Calculated properties

* SnSi3C2Ge2 in Pm, at 15 GPa: DFT-r2SCAN density of states within about 0.2 eV of the Fermi level 0.177 states/eV per atom
* Zn3Sc in P6_3/mmc, no. 194: LDA (VWN) density of states within about 0.2 eV of the Fermi level 0.485 states/eV per atom
* rock-salt ScN, -1.6% uniaxial strain along [110]: DFT-PBE density of states within about 0.2 eV of the Fermi level 0.023 states/eV per atom, energy relative to the unstrained cell 3.687 meV/atom, uniaxial stress, positive in tension -6.266 GPa
* L12 AuCu3 in Pm-3m, on the lattice of PdCu3: DFT-PBEsol density of states within about 0.2 eV of the Fermi level 0.266 states/eV per atom
* NbScSi2 in Pmc2_1, no. 26, -1.5% biaxial strain in the (001) plane: DFT-PBE density of states within about 0.2 eV of the Fermi level 0.271 states/eV per atom, energy relative to the unstrained cell 6.396 meV/atom, mean in-plane stress, positive in tension -4.096 GPa
* L12 Ni3Mn in Pm-3m: DFT (LDA) density of states within about 0.2 eV of the Fermi level 1.301 states/eV per atom, mean Fermi velocity 2.168 10⁵ m/s, spin polarisation near the Fermi level 24.27 %, largest spin moment on one atom 2.703 μB [measured: ordered moment 3.2 μB (for Mn, ordered alloy)]
* MgGeSi2N4 in I-4, no. 82, at 8 GPa: DFT-PBEsol density of states within about 0.2 eV of the Fermi level 0.058 states/eV per atom
* SnVSe4 in P3m1, no. 156: PBE+D3(BJ) density of states within about 0.2 eV of the Fermi level 0.419 states/eV per atom, spin polarisation near the Fermi level 69.86 %, largest spin moment on one atom 1.236 μB